Calculations on ZrNbNO3 (P2_1, No. 4) with PBEsol yield a frequency of the lowest Γ-point optical mode (negative values denote imaginary frequencies) of 131.9 cm⁻¹.
Calculations on Hf2TiNbN4 (R3m, No. 160) with MACE-MPA-0 (machine-learned potential) yield a frequency of the lowest Γ-point optical mode (negative values denote imaginary frequencies) of 83.59 cm⁻¹.